compound & symmetry & case & functional & median free path (heat carriers) [nm] & median speed (heat carriers) [km/s] & median lifetime (heat carriers) [ps] \\
\hline
GaOCl (gallium oxychloride) & Pmmn, orthorhombic & at 600 K & r2SCAN+rVV10 & 24 & 3.3 & 7.9 \\